First-principles data

We ran r2SCAN+rVV10 on the etch step *OH + *OH → *O + H2O(g) (H2O forming from OH and a neighbouring OH; once the site has reacted with 2 HBr) on adsorbate-free wurtzite-type ZnO(101̄0) (1.34 nm² slab model) and found that its O-H distance at the transition state (a bond that the reaction forms) is 1.15 Å, its scissile O–H bond length in the transition structure is 1.35 Å, its O-Zn distance at the transition state (a bond that the reaction breaks, shortest of 3) is 2.18 Å, its O-Zn distance at the transition state (a bond that the reaction breaks, longest of 3) is 2.96 Å and its lower bound on the imaginary frequency of the transition state is 700 cm⁻¹.

When randomly distributed Rh_Al substitutional defects in scandium trialuminide (Pm3̄m) (concentration 16% on the aluminum sublattice, 12.0 per 100 sites overall, frozen ions, orientationally averaged) is calculated with LDA + Kubo-Greenwood on PBEsol geometries, the residual electrical resistivity is 116 uOhm cm and the residual resistivity per unit defect concentration is 9.7 μΩ cm per % of sites.

We ran PBEsol on HSE06 geometries on the Liᵢ-Ca_Ga complex in wurtzite gallium nitride (spin-1/2 center with charge +1, near-Cs symmetry) and found that its total spin-up minus spin-down population of the Ca atoms is 0.04 electrons, its total spin-up minus spin-down population of the Ga atoms is 0.00 electrons, its total spin-up minus spin-down population of the Li atoms is 0.00 electrons and its total spin-up minus spin-down population of the N atoms is 0.96 electrons.

When the band of the O-H stretch of hydrogen-bonded OH bonded to Si (one mode per cell) at the reacting site after the step O-H* + O-HfBr3* → (O)2HfBr2* + HBr (earlier: HfBr4 binds at O-H and loses Br as HBr) on amorphous SiO₂ surface model (OH coverage = 4.1 nm⁻²) (A_cell = 1.5 nm²) is calculated with r2SCAN+rVV10 (remark: not checked against measurements; one small patch, and a learned potential made the glass; the product may have lower forms), the IR intensity per cell with the field normal to the surface is 1.0 km/mol.

When the Ti_Hf-Sr_Hf complex in ferroelectric orthorhombic hafnium oxide (ground-state configuration in each charge state) is calculated with r2SCAN (remark: the pair may not be bound; the supercell may bias an open shell's anisotropy; not checked against measurements), the formation energy shift per percent of tensile biaxial (001) strain, q = -4, at EF = EV is -314 meV/% and the dE_f/dε (uniaxial stress ∥ [100], tensile ε > 0, q = -4, EF = E_VBM) is -20 meV/%.

We ran r2SCAN+rVV10 on a Rh adatom on Au(100) (remark: the adatom is metastable, as it's lower once it enters or rearranges the surface; functionals disagree on its spin) and found that its ΔE for adatom–surface atom exchange is -0.555 eV.

When a self-supporting film (orientation (101̄0), thickness 0.78 nm) of Cu₂Al₃ (P3̄m1) (conduction along [12̄10] at 300 K, 7 layers of atoms, each face ending in aluminum) is calculated with RPBE on rescaled r2SCAN geometries (remark: not checked against measurements), the ballistic conductance per unit width is 9.43 G₀/nm, the ballistic conductance per unit cross-sectional area is 0.918 ×10¹⁵ S/m², the ballistic conductance per area normalized to the bulk value is 1.51 and the conductivity normalised by its bulk value at the same constant τ is 1.43.

We ran HISS on an O vacancy near the interface of monoclinic ZrO2(001) on amorphous SiO2 (6.2 Å into the amorphous SiO2 from interface 2, at a site bonded to 2 Si, Fermi level at the VBM of monoclinic ZrO2, against O2 molecules) (remark: one site in one model; includes a wider rearrangement of the stack; not converged with the cell's size; not checked against measurements) and found that its E_form(q = +2) is -0.78 eV.

We ran optB88-vdW on rev-vdW-DF2 geometries on an ordered monolayer of the phosphonic acid C18H39O3P (R-PO(OH)2 → RPO3H* + ½ H2, R = octadecyl) on clean Pt(111) single-crystal surface (areal density 4.28 nm⁻², 2-molecule supercell) (remark: not checked against measurements) and found that its reaction energy per molecule relative to the uncoated surface and gas-phase molecules (negative = favorable) is -2.91 eV.

When an O vacancy near the interface of amorphous HfO2 on amorphous Al2O3 (0.9 Å into the amorphous HfO2 from interface 1, at a site bonded to 1 Al + 2 Hf, Fermi level at the VBM of amorphous HfO2, against O2 molecules) is calculated with r2SCAN (remark: one site in one model; a nearby site is lower; a lower state of another sort isn't counted; not checked against measurements), the E_form(q = +1) is 4.20 eV.

When chlorine interstitial in the subsurface region of IrSi(011) (Si-terminated) (cell axes with b < a < c, 1.3 Cl/nm², most stable site 2.15–4.3 Å below the surface) is calculated with r2SCAN+rVV10 on rescaled rev-vdW-DF2 geometries (remark: the same calculation in rev-vdW-DF2 missed its lab check on pure metals; a whole plane shifted sideways, so it may depend on the slab's size; metastable, as a structure with a displaced host atom lies lower), the absorption energy of chlorine with respect to gaseous HCl minus half a molecule of H₂ (negative values are exothermic) is 4.91 eV and the E_rel with respect to Cl_ads is 6.39 eV.

When the reaction SiH3Cl* → SiH2Cl* + H* on Si-terminated PtSi(011) (axes b < a < c) precovered with 3.8 CH3 per nm² (lateral cell area: 1.58 nm²) is calculated with harmonic transition-state theory on optB88-vdW//rev-vdW-DF2 (remark: the same calculation in rev-vdW-DF2 missed its lab check on clean surfaces' barriers; any barrier to entering the layer is left out), the common logarithm of the reaction probability per surface collision from the gas phase at 300 °C, layer blocking not included is -2.0.

When the aqueous cleavage of the Ga-O bond of Ga(OH)2(H2O)-OIn(OH)2(H2O) (a cluster model of an oxide of In, Ga, Zn or Sn, such as IGZO or ITO) by oxalic acid (3 further explicit waters, etchant at 1 mol/L, a path on which the metal first binds the new group) is calculated with LC-ωPBE-D3(BJ)/SMD//B3LYP-D4 (remark: this method missed its lab check; the change with temperature is unreliable; the metal has fewer neighbors than in many solids, so may react far more easily than its film; the metal may hold too few waters; ωB97M-V's barriers on metals are below measured ones; forms with a further bridge, which can be much lower, were left out), the log10 k (Eyring, per bond, k in s⁻¹, 80 °C, 1 M etchant) is 5.4.

When the Ga_Si-C_Si complex in 4H-silicon carbide (ground-state configuration in each charge state) is calculated with DD-r2SCAN (remark: not checked against measurements), the P_min (q = -1, EF at VBM), lowest principal value of the elastic dipole tensor Pij (P > 0 for expansion) is -10.2 eV, the intermediate principal value of the elastic dipole tensor (positive = expansive) for charge state -1, Fermi level at the VBM is -9.4 eV and the maximum eigenvalue of the elastic dipole tensor Pij for q = -1 and EF = E_VBM (positive = expansive) is -4.3 eV.

We ran TASK on r2SCAN geometries on CdTe (F-43m) with P on 6.25% of the Te sites (9.0×10²⁰ cm⁻³) (periodic array of neutral dopants, at the undoped r2SCAN+rVV10 lattice, no spin-orbit coupling) (remark: not checked against measurements) and found that its impurity potential seen by holes 0.19 eV from EV at a crystal momentum transfer of 0.68 Å⁻¹ (rms matrix element × V_cell) is 67 eV Å³.

When adsorbed hexafluoro-1,3-butadiene on a bare Pd(111) surface (0.95 intact molecules per nm²) is calculated with vdW-DF2, the shortest C-Pd bond length between adsorbate and surface is 2.07 Å.

We ran r2SCAN+rVV10 on the reaction Al-O + H2 → Al-H + H-O of one molecule with one Al-O bond in amorphous Al2SiO5 (at one 1.76 Å bond picked as typical, with the attacked Al bonded to 4 O, and the leaving O to 3 Al at angles of 114° and 128° to the bond, at the transition state) (remark: a learned potential made the glass; the attacked bond doesn't fully break; a higher saddle may lie on the way) and found that its Al–O distance (attacked atom to leaving atom) is 1.99 Å, its distance between the attacked Al and the attacking H of the molecule is 1.72 Å, its distance d(H–H) between the molecule's attacking atom and the atom being transferred is 1.50 Å and its interatomic distance between the departing O and the migrating H is 1.04 Å.

When La/H co-substituted polar orthorhombic ZrO₂, La at 3.12% of the cation sublattice and H at 1.56% of the anion sublattice (stress-free, Zr₃₁LaO₆₃H SQS supercell, one configuration) is calculated with HSE06 (remark: not checked against measurements), the lattice parameter a is 5.280 Å, the b is 5.074 Å and the unit-cell parameter c is 5.101 Å.

When vacancy-mediated chromium diffusion in niobium diboride (P6/mmm) (substituting for Nb, as a complex with a vacant Nb site) is calculated with optB86b-vdW on r2SCAN geometries, the Cr magnetic moment at the saddle point is 0.9 Bohr magnetons.

When the reaction O-H* + Al(acac)3 → O-Al(acac)2* + Hacac (first ligand exchange) on hydroxylated α-Al₂O₃(0001) with 15.3 bridging OH per nm² (lateral cell size 1.37 nm²) is calculated with r2SCAN+rVV10 (remark: this method missed its lab check on barriers; a higher saddle may lie on the way; other bonds change too), the overall barrier height including desorption, max(Ej − Ei) over all states i and later states j is 1.51 eV.

We ran r2SCAN+rVV10 on a slab model of the monoclinic Hf₀.₅Zr₀.₅O₂ (001) surface (P21/c, free-standing, 6 cation layers) (Hf and Zr alternate layer by layer, nitrogen incorporated on each face as 1 × (2 N for 3 O) per 27 Å²) (remark: not checked against measurements) and found that its bulk-referenced out-of-plane strain between cation planes 1 and 2 (labeled from the higher-vacuum-level side) is -7.0 %, its bulk-referenced out-of-plane strain between cation planes 2 and 3 (labeled from the higher-vacuum-level side) is 0.2 % and its bulk-referenced out-of-plane strain between cation planes 4 and 5 (labeled from the higher-vacuum-level side) is 0.4 %.

When Al(CH₂CHCH₂)I₂ on Al-terminated Ni₂Al₃(101̄1) is calculated with rev-vdW-DF2, the shortest bond from adsorbate Al to surface Al is 2.55 Å, the minimum adsorbate–surface C–Al distance is 2.02 Å, the minimum adsorbate–surface I–Al distance is 2.78 Å, the C-C bond length of the adsorbed species is 1.54 Å, the Al-C bond length of the adsorbed species is 1.99 Å and the longest aluminum-iodine bond length in the adsorbate is 2.87 Å.

When a Ga atom (bonded to 5 O; 3.74 Å from the defect) at an O vacancy (charge 0; the missing O was bonded to 3 In and 1 Ga; nearest metals Ga at 1.8 Å, In at 2.0 Å, In at 2.0 Å, In at 2.8 Å and In at 3.6 Å) in amorphous In-Ga oxide (In:Ga = 1:2) is calculated with LAK on r2SCAN geometries (remark: such values missed their lab check; a learned potential made the glass), the gallium-71 quadrupolar coupling C_Q is 19.1 MHz.

We ran r2SCAN on interstitial niobium (Nbᵢ) diffusion in tantalum disilicide (P6₂22) and found that its Bader charge of Nb in the lowest-energy configuration is 0.45 e, its magnetic moment of Nb in the lowest-energy state is 0 Bohr magnetons, its ground-state relaxation volume is 23.6 Å^3, its d_min(Nb-Si) in the lowest-energy configuration is 2.36 Å and its d_min(Nb-Ta) in the lowest-energy configuration is 2.59 Å.

When gaseous ZrHCl (name: chlorohydridozirconium) is calculated with G0W0@ωB97X-D3(BJ)//ωB97X-D3(BJ) (remark: not checked against measurements), the ionisation energy of occupied level 1, counted from the highest, degenerate levels grouped is 7.3 eV, the ionisation energy of occupied level 2, counted from the highest, degenerate levels grouped is 7.6 eV, the ionisation energy of occupied level 3, counted from the highest, degenerate levels grouped is 10.3 eV, the ionisation energy of occupied level 4, counted from the highest, degenerate levels grouped is 11.8 eV, the ionisation energy of occupied level 5, counted from the highest, degenerate levels grouped is 12.6 eV and the ionisation energy of occupied level 6, counted from the highest, degenerate levels grouped is 24.1 eV.

When a Zn atom (bonded to 4 O at 1.90 to 2.01 Å) in amorphous In-Ga-Zn oxide (In:Ga:Zn = 1:1:2) (defect-free, quenched sample 7) is calculated with LAK on r2SCAN geometries (remark: such values missed their lab check; a learned potential made the glass), the QCC C_Q for Zn-67 is 13.2 MHz.

When the aqueous cleavage of the Si-O bond of Si(OH)3-OAl(OH)3⁻ (a cluster model of a silicate of Al) by HF with H3O⁺ (associative mechanism, 3 additional explicit waters, preformed etchant complex at 1 mol/L) is calculated with LC-ωPBE-D3(BJ)/SMD//B3LYP-D4 (remark: this method missed its lab check; the metal has fewer neighbors than in many solids, so may react far more easily than its film; the metal may hold too few waters; forms with a further bridge, which can be much lower, were left out), the free energy of activation ΔG_act (25 °C, max. rise from reactants or any prior minimum) is 46.5 kJ/mol and the lg(k/s⁻¹) per bond from Eyring theory at 25 °C and c(preassociated etchant) = 1 mol/L is 4.6.

When a self-supporting film (orientation (110), thickness 0.63 nm) of platinum dialuminide (Fm3̄m) (at 300 K, for charge transport in the [001] direction in a slab of 3 atomic planes) is calculated with r2SCAN (remark: not checked against measurements), the width-normalized ballistic conductance at ΔEF = -0.2 eV is 5.29 G₀/nm, the width-normalized ballistic conductance at ΔEF = -0.1 eV is 6.68 G₀/nm, the width-normalized ballistic conductance at ΔEF = +0.1 eV is 6.52 G₀/nm and the width-normalized ballistic conductance at ΔEF = +0.2 eV is 5.55 G₀/nm.

When a single adsorbed aluminum atom on (110)-oriented molybdenum strained 1.5% in biaxial tension is calculated with RPBE (remark: not checked against measurements), the Ed (hopping, easiest direction) is 0.444 eV.

When substitutional Au on the Nb site in amorphous NbN (arithmetic mean over sites) is calculated with PBEsol on r2SCAN geometries (remark: not checked against measurements; a learned potential made the glass), the E_sub with μ_Au and μ_Nb set to the bulk elements is 3.41 eV.

We ran LDA on perovskite BaTiO3 with 4 La for Ba and 4 Sc for Ti in 8 formula units (one quasi-random cell, stress-free, space group Cc, pseudocubic axes a ≤ b ≤ c) (remark: not checked against measurements; includes local shifts around the defects) and found that its site-averaged Ti polar displacement δa is 0.063 Å, its average polar displacement of Ti along b is 0.063 Å and its mean polar displacement Δ_Ti along c is 0.071 Å.

When an In atom (bonded to 5 O; to 6 O without the defect; 2.41 Å from the defect) at an O vacancy with one H 4.3 Å away (charge +1; as H on metal; the missing O was bonded to 2 In and 1 Ga; the metals nearest to the vacant site are Ga at 1.9 Å, In at 2.4 Å, In at 2.9 Å, Zn at 3.3 Å and Zn at 4.0 Å) in low-density a-InGaZnO₄ model with ρ = 4.75 g·cm⁻³ is calculated with r2SCAN (remark: not checked against measurements; a learned potential made the glass; without the cell's charged background, about 0.2 eV higher per unit of positive charge; with the core hole its sign may differ), the In 1s BE shift (initial state only) vs. mean In BE of the defect-free film is 0.47 eV and the defect-induced initial-state shift in the In 1s binding energy of the same atom is 0.08 eV.